At the r2SCAN+rVV10 level, C10H4Cl2N4S4 [P21/c] shows a ΔE_hull of 327 meV/atom, an E_coh per atom of 4.90 eV per atom and a crystallographic density Dx of 1.92 g/cm3.